First-principles data

Compound	Symmetry	Case	Functional	Remark	Result
TiSi2	Cmcm	randomly placed interstitial O atoms, 3.0 per 100 lattice sites, atoms at rest, averaged over directions	PBEsol + Kubo-Greenwood	not checked against measurements	ρ_res 88.0 uOhm cm; specific residual resistivity of the defects ρ_0/c 29 μΩ cm per % of sites
gas-phase dissociation Ru(dmbd)(CO)3 → Ru(dmbd)(CO)2 + CO	-	dmbd: 2,3-dimethylbutadiene	r²SCAN-D4//ωB97X-D3(BJ)	not checked against measurements	bond dissociation energy D_0 1.90 eV
clean Si(001)-(2×1) with one Sb substituted at the closest like top-layer site that is not bonded to the reaction site	-	reaction BH3(g) → BH2* + H* (dissociative adsorption) at the two atoms of one dimer (bare Si and bare Si), surface cell area 2.36 nm²	HSE06-D3(BJ)//r²SCAN+rVV10	r2SCAN+rVV10 missed its lab check on barriers	forward reaction barrier from the adsorbed state 0.07 eV; saddle-point energy relative to the separated reactants -2.13 eV; reverse barrier 0.02 eV
Al–O bond cleavage in Al(OH)2(H2O)-OAl(OH)2(H2O) (a cluster model of Al2O3) by HCl in aqueous solution	-	3 additional explicit water molecules, 1 M preassociated etchant, incoming ligand binds to the metal first	LC-ωPBE-D3(BJ)/SMD//B3LYP-D4	this method missed its lab check; the change with temperature is unreliable; the metal has fewer neighbors than in many solids, so may react far more easily than its film; the metal may hold too few waters; ωB97M-V's barriers on metals are below measured ones; forms with a further bridge, which can be much lower, were left out	base-10 logarithm of the per-bond Eyring rate in s⁻¹ at 80 °C and a pre-associated etchant concentration of 1 mol L⁻¹ 4.2
CO adsorbed on Ir(211)	-	-	rev-vdW-DF2	-	closest C(ads)–Ir(surf) contact 1.86 angstrom; intra-adsorbate C–O bond length 1.16 angstrom
an adlayer of CO on Mo(110)	-	1.12 nm² cell	rev-vdW-DF2	a forced packing, past saturation	electron work function at a surface coverage of 17.8 nm⁻² 7.17 eV; mean Bader charge per adsorbate at 17.8 per nm² -0.37 e
SiO2 (amorphous, densified)	-	one Cl2 molecule, at one cell's limiting aperture, a ring window of 9 Si and 9 O atoms, centered 1.83 Å from the closest atom of the undeformed glass, nearest contact Cl–O 2.48 Å	r²SCAN+rVV10	not checked against measurements; the glass is a bond-switching model; for the intact gas, which may also react with the glass	overall permeation barrier along the optimal minimum-energy path (MEP) through the glass, referenced to the isolated gas species 3.80 eV; overall diffusion barrier along the optimal minimum-energy path (MEP) through the glass, referenced to the lowest-energy site 2.94 eV; change in the permeation barrier due to zero-point motion 0.06 eV
pair of neutral H and La atoms in vacuum	-	lowest-lying state found, taken as positive with the positive pole at La	scalar-relativistic r²SCAN	-	dipole moment at a separation of 0.05 Å 0.41 D; dipole moment at a separation of 0.07 Å 0.42 D; dipole moment at a separation of 0.1 Å 0.76 D; dipole moment at a separation of 0.125 Å 0.83 D; dipole moment at a separation of 0.15 Å 0.77 D; dipole moment at a separation of 0.2 Å 0.80 D
clean (0001) surface of ruthenium	-	reaction Hf(NMe2)4 → Hf(NMe2)3* + NMe2* (Hf(NMe2)4 = tetrakis(dimethylamido)hafnium) at a full inhibitor layer of 1,3-dimethylimidazol-2-ylidene (bound by IMe → C5H7N2* + ½ H2; 3.8 per nm²), less one molecule per cell,, 1.57 nm² surface unit cell	r²SCAN+rVV10	not checked against measurements; from a constrained structure, not a true saddle	E_TS − E(separated reactants) 4.27 eV; transition-state energy relative to the adsorbed state 5.35 eV; ΔE_TS, inhibited minus uninhibited surface, each at its best site 7.46 eV
a-InGaZnO (In:Ga:Zn = 2:1:2)	-	O atom (bonded to 2 In and 2 Zn; 3.17 Å from the defect) at an O vacancy (charge +2; the missing O was bonded to 2 In and 2 Zn; nearest metals In at 2.4 Å, Zn at 2.7 Å, In at 2.8 Å, Zn at 3.2 Å and In at 3.6 Å)	DFT (r2SCAN)	such values missed their lab check; a learned potential made the glass; includes a lasting rearrangement of the glass	C_Q (e²qQ/h) of ¹⁷O 2.91 MHz; asymmetry parameter of the nuclear quadrupole interaction 0.36
In replacing Hf near the interface of an amorphous HfO2 layer on amorphous InGaZn4O7	-	interface 1, depth 0.7 Å into a-HfO2, 5 oxygen neighbors	TASK	one site in one model; the same calculation in HSE06 missed its lab check	spacing of the (q/q−1) and (q+1/q) charge transition levels, U_eff = ε(q/q−1) − ε(q+1/q), at q = 0 0.02 eV
gaseous InH3(NMe3)	-	name: trihydrido(trimethylamine)indium	B2GP-PLYP-D3(BJ)//ωB97X-D3(BJ)	not checked against measurements; the ion is at best metastable	vertical electron detachment energy of the weakly bound anionic fragment complex 1.26 eV
MoSi2	No. 139	zinc replacing silicon (Zn_{Si})	PBEsol on r²SCAN geometries	not checked against measurements; may not be converged with the cell's size	heat of solution of zinc (references: bulk Zn and bulk Si) 1.08 eV
gas-phase reaction InH2(CF3) → InH2 + CF3	-	-	CCSD(T)//PBE0-D3(BJ)	not checked against measurements	DH_298 (bond dissociation enthalpy) 266.6 kJ mol⁻¹
amorphous gallium zinc oxide with an atomic Ga:Zn ratio of 5:1	-	Ga atom (neighbours O at 1.82, 1.83 and 1.89 Å; nearest metal Ga at 2.72 Å; 1.71 Å from the defect) with the most spin in its sphere at an O vacancy (charge +1; the missing O was bonded to 3 Ga; nearest metals Ga at 1.6 Å, Ga at 1.7 Å, Ga at 2.6 Å, Ga at 3.3 Å and Ga at 3.4 Å)	HSE06 on r²SCAN geometries	a learned potential made the glass; the structure isn't a minimum in HSE06; this form is never the stable one in HSE06	s-like net spin within the atom's PAW radius 0.054 electrons; p-orbital spin population in the atom's PAW sphere 0.095 electrons; atomic d spin population ρ_d within the PAW radius 0.012 electrons
GaSb	-	zinc at an interstitial site (Zn_{i})	DD-RSH-CAM	an unsure finite-size correction; a lower state may be missing; spin-orbit coupling matters here, and is left out; this method missed its lab check	donor level (+1/0) above E_v 0.48 eV; donor level (+1/0) below E_c 0.53 eV